Computed values

HSE06 (relaxed in HSE06) gives interstitial O in amorphous Ga-Zn oxide (Ga:Zn = 2:1) (at a site where it rests at charge 0 as a peroxide ion, with O bonded to Ga at 1.90 Å, and O bonded to Zn at 2.05 Å, Zn at 2.08 Å, Ga at 2.19 Å) (remark: a learned potential made the glass; not checked against measurements, and a related check on crystals missed; one site in one model; includes a lasting rearrangement of the glass) a defect correlation energy U_eff of -0.48 eV.
DFT-HSE06 predicts that substitutional nitrogen (N_O) near the interface in an amorphous HfO2-on-InGa3Zn2O8 stack, both layers amorphous (1.5 Å into the amorphous InGa3Zn2O8 from interface 1, at a site bonded to 2 Ga + 1 Hf) (remark: one site in one model; a nearby site is lower; a lower state of another sort isn't counted; includes a wider rearrangement of the stack; not converged with the cell's size; an unsure charge correction; its depth differs with its charge; this method missed its lab check) has a spacing of the (q/q−1) and (q+1/q) charge transition levels, U_eff = ε(q/q−1) − ε(q+1/q), at q = +4 of 0.06 eV and a spacing of the (q/q−1) and (q+1/q) charge transition levels, U_eff = ε(q/q−1) − ε(q+1/q), at q = +3 of 0.25 eV.
TASK gives the As-on-Si substitutional center near the interface of SiO2 with the polar basal planes of 4H-SiC (2.5 Å into the amorphous SiO2 from interface 2, the C face, (000-1), of 4H-SiC against SiO2, at a site bonded to 1 C + 3 O) (remark: one site in one model; its depth differs with its charge; the same calculation in HSE06 missed its lab check) a spacing of the (q/q−1) and (q+1/q) charge transition levels, U_eff = ε(q/q−1) − ε(q+1/q), at q = 0 of 0.64 eV.
DFT-r2SCAN predicts that O at an interstitial site in amorphous In-Zn oxide (In:Zn = 2:1 at. ratio) (at a site where it rests at charge 0 as a peroxide ion, with O bonded to In at 2.16 Å, In at 2.36 Å, In at 2.43 Å, In at 2.57 Å, and O bonded to In at 2.20 Å, In at 2.31 Å) (remark: a learned potential made the glass; not checked against measurements, and a related check on crystals missed; a single hole may be bound too weakly; one site in one model; includes a lasting rearrangement of the glass; a lower form of another sort isn't counted) has a defect correlation energy U_eff of -0.50 eV.